Computed values

[DFT (PBEsol)] Cd2SnGeAs4 (I-42m): formation energy per atom = -0.03 eV atom⁻¹
[hybrid DFT (HSE06)] Mg2CdZnTe4 (Pmm2), +1.12% shear strain between [010] and [100]: calculated band gap = 2.37 eV